Simulation summary

monoclinic ZrO₂ [P2₁/c], substitutional platinum impurity at the zirconium site by r2SCAN with HSE06 band edges (remark: spin-orbit coupling matters here, and is left out; less sure for a partly filled d or f shell; an unsure finite-size correction; the host's gap may be too narrow) → E(2-/4-) - E_VBM 4.45 eV, E_CBM - E(2-/4-) 0.76 eV
α-quartz SiO₂ [P3₂21], substitutional carbon impurity at the silicon site neighboring a substitutional arsenic impurity at the silicon site, charge 0, spin 1/2, about C1 symmetry, nucleus: O with 1 Si at 1.62 Å and 1 As at 1.73 Å, 1.73 Å from the atom with the most spin, the higher in isotropic coupling's size of 2 such by HSE06 (remark: this charge is never the stable one) → smallest-magnitude principal value of the ¹⁷O hyperfine tensor -13.0 MHz, intermediate-magnitude principal value of the ¹⁷O hyperfine tensor -13.1 MHz, ¹⁷O A-tensor eigenvalue of largest magnitude -38.6 MHz, core-polarization contribution to the ¹⁷O isotropic hyperfine coupling constant 6.09 MHz
hydroxylated wurtzite ZnO(0001), with 5.6 bridging OH per nm², band of the Mo-O stretch of O bonded to Mo (one mode per cell) at the reacting site after the step O-H* + MoO2Cl2 → O-MoO2Cl* + HCl, 1.1 nm² cell by PBEsol (remark: not checked against measurements; the slab has an unscreened polarization field; the product may have lower forms; rough, from few k-points) → IR band intensity per simulation cell (sum over both field directions parallel to the surface) 0.2 km/mol
amorphous InGaZnO4 (cooled at 270 K/ps), O atom (bonded to 2 In and 1 Zn; 2.73 Å from the defect) at interstitial H (charge -1; as H on metal; nearest metals In at 1.8 Å, In at 2.8 Å, Zn at 3.1 Å, Ga at 3.1 Å and Zn at 3.3 Å) by r2SCAN (remark: such values missed their lab check; a learned potential made the glass; usually not the lowest form at this charge) → ¹⁷O quadrupole coupling constant (C_Q) 4.23 MHz, electric field gradient asymmetry parameter 0.45
interstitial H at the coincidence interface of Al-terminated θ-CuAl2(001) with two sheets of graphene, 1.08 nm² per solute atom, 3:20 coincidence of surface unit cells, 15° in-plane rotation, strain in graphene of 3.5% and -0.4% by RPBE+D4 (remark: the same calculation in r2SCAN missed its lab check; an idealized interface, with no sites tried inside the graphene) → change in work of separation per solute atom (Rice-Wang model, solute left on the graphene surface, negative for embrittlement) 1.47 eV
gas-phase dissociation RuCpEt(CO) → RuCpEt + CO by ωB97M-V//ωB97X-D3(BJ) (remark: not checked against measurements; far from the other functionals) → bond dissociation energy D_0 2.06 eV
gas-phase ion-pair formation e⁻ + ZnEt(OH) → ZnEt⁺ + OH⁻ + e⁻ by CCSD(T)//ωB97X-D3(BJ) (remark: not checked against measurements) → 0 K thermochemical limit for the reaction 9.64 eV
β-phase Si₃N₄ (0001) surface with areal densities of 6.0 NH₂/nm² and 6.0 NH/nm², band of the C-H stretch of CH3 bonded to N (the highest in wavenumber of 3 such; one mode per cell) at the reacting site after the step N-H* + HfCp(NMe2)3 → N-Hf(C5H5)(NMe2)2* + HNMe2, simulation cell of 1.5 nm² by rev-vdW-DF2 (remark: not checked against measurements; the product may have lower forms) → infrared intensity I_⊥ (per cell, field perpendicular to the surface plane) 2.3 km/mol